Simulation summary

| compound | method | result |
|---|---|---|
| B for Si in plane 5 (site 1, with 4 Si as neighbours) at a contact of amorphous Ti0.50Si0.50 on Si, wide sample 1 | r²SCAN | dopant-induced volume change -10.1 Å³; post-dopant-removal residual energy 0.00012 eV; magnitude of the residual volume change after removing the dopant 0.022 Å³ |
| Sb for Si in plane 2 (site 4, with 4 Si as neighbours) at a contact of amorphous Mo0.33Si0.67 on Si, sample 2 | r²SCAN (our DFT code, on VASP's structure, spin orbit: False) | dopant segregation energy referenced to the bulk -0.81 eV; change in n-type Schottky barrier height -0.238 eV |
| oxygen on Ti(0001), after 4.33 L of O2 at 450 K | kinetic Monte Carlo on BEEF-vdW (VASP) | oxygen coverage θO 0.48 ML |
| a Σ5(310) grain boundary in Rh with B in hole 1 | r²SCAN (VASP, on a learned potential's structure, cutoff ev: 450, mesh ang: 32, semicore: True) | segregation energy per point defect -1.13 eV |
| S migration along the Si⁰–Si²⁺–Ge path (Ge substituting for O) at the Si(001)/SiO2 interface under +0.4% strain (model B, entry 45, Si–Si bond length 2.33 Å, Si–O–Si bond angle 149°) | r²SCAN (VASP, on a learned potential's structure, mesh: 2, spin orbit: False) | E_form vs. the atom in crystalline Si -1.21 eV |
| Sb for Si in the film (site 9, with 6 Ti and 3 Si as neighbours) at a contact of amorphous Ti0.50Si0.50 on Si, sample 1 | HSE06 with spin–orbit coupling | dopant segregation energy referenced to the bulk -0.15 eV; change in n-type Schottky barrier height -0.046 eV |
| Cu Σ3(110) twist GB with a V_Cu vacancy (tight site) | r²SCAN | segregation energy per point defect -1.14 eV; γGB 0.843 J/m^2; GB expansion eGB 0.171 angstrom; specific GB resistivity γ 0.133 fΩ m² |
| O2 on a monolayer of Ru on Pt(111), with oxygen at 1/2 ML | r²SCAN (VASP) | Ea for O2 dissociation 0.00 eV; O2 adsorption energy (dissociative) -4.48 eV; surface work function (WF) before interaction with the incident O2 5.84 eV |